First-principles data

With r2SCAN+rVV10, we obtain for C16H8Cl3Cu2N4S4Se4 (space group P-1) a real part of the dielectric constant at a wavelength of 633 nm of 6.2 and an absorptive part ε2 of the complex permittivity for 633 nm light of 1.7.
Calculations on Sr2Pd5Cu2Bi (space group P4/mbm) with DFT (r2SCAN) yield a volume of 18.8 Å^3/atom.
With DFT (r2SCAN), we obtain for CaGe2 (space group P-3m1) a Ca 3d contribution to N(EF) in states per eV per Ca atom of 0.19, a Ge 4s contribution to N(EF) in states per eV per Ge atom of 0.017 and a Ge 4p contribution to N(EF) in states per eV per Ge atom of 0.057.
Calculations on K3Ag2MgF9 (space group P4/mmm) with DFT (r2SCAN) yield a free-carrier plasma frequency of 2.35 eV, a √⟨v_F²⟩ of 3.87 ×10⁵ m/s, a ρλ of 38.3 ×10⁻¹⁶ Ω m², a minimum unscreened plasma frequency of 0.08 eV, a ħω_p (max) of 2.88 eV and a ρλ product along the best axis of 25.5 ×10⁻¹⁶ Ω m².
Calculations on Sc7Au2S2 (space group Imm2) with DFT (r2SCAN) yield a closest Sc–S contact distance of 2.67 Å and a closest Sc–Au contact distance of 2.69 Å.
Calculations on Zr4CoNi3 (space group Pmm2) with DFT (r2SCAN) yield a formation enthalpy of -0.40 eV per atom.
With DFT (r2SCAN), we obtain for TaRuOsAl (space group F-43m) an absorptive part of the interband relative permittivity at 3 eV of 26 and an absorptive part of the interband relative permittivity at 5 eV of 15.
Calculations on MgPdZn (space group Cmcm) with DFT (r2SCAN) yield a color coordinate L* of 87, a colour parameter a* of 2, a b* value of 13 and a chroma (C*ab) of 13.
With r2SCAN+rVV10, we obtain for Bi2N2Se3 (space group P-1) a me* of 0.20 m0.
Calculations on the 151Eu Mössbauer effect in LaEuIr2B2N2 (space group P4mm) with DFT (r2SCAN) yield an isomeric shift of Eu referred to EuF3 of -6.4 mm/s.
Calculations on Tl3Mg2ZnF9 (space group P-3m1) with DFT (r2SCAN) yield a hull distance of 1 meV atom⁻¹, a cohesive energy of the solid of 4.10 eV per atom, a calculated density of 7.25 g/cc and a formation energy E_f calculated with spin–orbit coupling (SOC) of -2.789 eV per atom.
Calculations on Y2RuZn (space group Fm-3m) with DFT (r2SCAN) yield a closest Y–Ru contact distance of 3.00 Å and a closest Y–Zn contact distance of 3.00 Å.
Calculations on Ba3PuO6 (space group P2_1/c) with r2SCAN shifted to the HSE06 gap yield a threshold energy for direct absorption of 1 per micrometer of 4.16 eV, a computed offset of the absorption onset above the band gap of 1.29 eV, a threshold energy for direct absorption of 10 per micrometer of 4.22 eV, a direct contribution to the absorption coefficient at 589 nm of 0.00 per μm and an ideal PCE at 0.5 μm absorber thickness (direct transitions only) of 1.4 %.
With DFT (r2SCAN), we obtain for YAlGeO5 (space group C2/c) an average Bader charge of Y of 2.29 e, an average Bader charge of Al of 2.60 e, an average Bader charge of Ge of 2.44 e and an average Bader charge of O of -1.47 e.
Calculations on LaNiRhGaAs (space group P4/nmm) with DFT (r2SCAN) yield a free-carrier plasma frequency of 4.21 eV, a √⟨v_F²⟩ of 3.89 ×10⁵ m/s, a ρλ of 11.9 ×10⁻¹⁶ Ω m², a minimum unscreened plasma frequency of 3.35 eV, a ħω_p (max) of 4.58 eV and a ρλ product along the best axis of 10.7 ×10⁻¹⁶ Ω m².
With hybrid DFT (HSE06), we obtain for PuS2Cl2 (space group C2/m) a computed direct band gap of 1.37 eV.